Calculated properties

formula  system  theory  remark  mean electrostatic potential at the upper layer's atoms minus the lower's [mV]
CdI2-structured ZnBr2 homobilayer in antiparallel AbC AcB stacking  sites labeled bottom to top, uppercase for anions and lowercase for cations  rev-vdW-DF2 with spin-orbit coupling  not checked against measurements  6.7
bilayer of GaSe-type GaInS2 (S-In-Ga-S from the bottom) on GaSe-type GaInS2 (S-Ga-In-S from the bottom) in AbbA BccB stacking  sites labeled bottom to top, uppercase for anions and lowercase for cations  HSE06 on r²SCAN+rVV10 geometries  not checked against measurements  3.5
parallel-stacked bilayer MoSi2N4 (AbBcBbA BcCaCcB)  in-plane lattice strained +4% along both axes, site letters run upward, cations lowercase and anions uppercase  rev-vdW-DF2 with spin-orbit coupling  not checked against measurements  207.3
a bilayer of BiTeI (I-Bi-Te from the bottom) on BiTeI (Te-Bi-I from the bottom) in AbC AcB stacking  sites lettered from the bottom, anions in capitals  HSE06 on r²SCAN+rVV10 geometries  not checked against measurements  3.9